Q: What does rVV10 give for XeF3 (P21/c)?
A: The formation energy is -0.73 eV/atom.

Q: What does r²SCAN give for Li2Ga2S3Te (C2)?
A: The formation energy is -1.07 eV/atom.

Task: estimate the SCAN+rVV10 result for rhombohedral NiZnCl₆ (R3̄, no. 148) (remark: doubtful: it includes the strain energy of another functional's geometry).
Answer: formation energy -0.80 eV/atom

Q: What does MACE-MPA-0 (machine-learned potential) give for monoclinic ordered Mg₀.₅Zn₀.₂₅Cd₀.₂₅Se₀.₂₅Te₀.₇₅ (Pm, no. 6)?
A: The formation energy is -0.75 eV/atom.

Q: What does GAM give for rhombohedral Ti₃Nb₄N₇ (R3̄m, no. 166) (remark: doubtful: it includes the strain energy of another functional's geometry)?
A: The formation energy is -0.61 eV/atom.

Q: What does HSE06+D3(BJ) give for TaWS3Se (P3m1)?
A: The formation energy is -1.04 eV/atom.

Task: estimate the PBEsol result for Ti3Co2RuSi3 (Cm).
Answer: formation energy -0.41 eV/atom

Task: estimate the r²SCAN+D3(BJ) result for GaSe (P63/mmc).
Answer: formation energy -0.33 eV/atom
In experiments on GaSe (phase not stated), the formation enthalpy is -35 kcal/mol (298 K, combustion calorimetry).

Q: What does r²SCAN+rVV10 give for rhombohedral PtNi₃S₆ (R3̄, no. 148) (12% unlike-species pairs, R3̄ ordering)?
A: The formation energy is -0.44 eV/atom.

Q: What does MS2 give for monoclinic CuGaOS (P2₁/c, no. 14) (remark: doubtful: it includes the strain energy of another functional's geometry)?
A: The formation energy is -0.86 eV/atom.

Q: What does MACE-MPA-0 (machine-learned potential) give for orthorhombic InYO₂ (Cccm, no. 66)?
A: The formation energy is -2.06 eV/atom.

Task: estimate the r²SCAN+rVV10 result for monoclinic Fe₇Sn₇F₃₄ (C2/m, no. 12) (remark: not the ground state).
Answer: formation energy -2.51 eV/atom

Task: estimate the PBEsol result for Zn3SSe2 (P3m1).
Answer: formation energy -0.70 eV/atom

Q: What does PBEsol give for tetragonal MgLi₄P₂ (P4₂/mnm, no. 136)?
A: The formation energy is -0.63 eV/atom.

Q: What does SCAN give for hexagonal Ni₆In₂SnSb (P6̄m2, no. 187) (remark: doubtful: it includes the strain energy of another functional's geometry)?
A: The formation energy is -0.12 eV/atom.

Task: estimate the PET-OMat-S (machine-learned potential) result for monoclinic Li₃MgRh₄Zn₄ (Cm, no. 8).
Answer: formation energy -0.31 eV/atom

Task: estimate the r²SCAN result for tetragonal Ru₂HfGe₂ (I4/mmm, no. 139).
Answer: formation energy -0.41 eV/atom

Q: What does optPBE-vdW give for monoclinic ordered Sn₀.₅Ge₀.₅O₂ (Cm, no. 8)?
A: The formation energy is -1.60 eV/atom.

Task: estimate the PBEsol result for orthorhombic K₂SBr₃F₃ (Fmm2, no. 42).
Answer: formation energy -1.52 eV/atom

Task: estimate the HSE06 result for trigonal Cd₆OTe₅ (P3m1, no. 156).
Answer: formation energy -0.53 eV/atom

Task: estimate the PBEsol result for Ti4RuCo4Ni (P4/mmm).
Answer: formation energy -0.39 eV/atom

Q: What does r²SCAN give for orthorhombic MgSc₃O (Cmmm, no. 65)?
A: The formation energy is -1.34 eV/atom.

Task: estimate the r²SCAN result for monoclinic CsBiH (C2/m, no. 12).
Answer: formation energy -0.26 eV/atom

Q: What does r²SCAN give for rhombohedral KInF₃ (R3, no. 146)?
A: The formation energy is -2.70 eV/atom.